Simulation summary

The point defect Rh_Si in diamond cubic Si [Fd3̄m] (charge -1) was studied in DFT (r2SCAN) (remark: such values missed their lab check; one k-point can split like atoms by about 0.3 eV; the frozen core may make Si's shifts 10 to 20% too large), where its initial-state E_B(defective) − E_B(pristine) for Si 2p, averaged over 2 atoms 3.9 Å from the defect center equals -0.30 eV, its initial-state Si 2p core-level binding-energy shift relative to the perfect crystal (single atom 4.0 Å from the defect center, lower value of the 2 inequivalent sites at that distance) equals -0.50 eV, its initial-state Si 2p core-level binding energy shift relative to the pristine crystal, averaged over 2 atoms at 4.0 Å from the defect center (higher value of 2 inequivalent site types at that distance) equals -0.37 eV and its ΔE_B(Si 2p) w.r.t. perfect bulk (initial-state approx., 1 atom, 4.1 Å from defect center) equals -0.50 eV.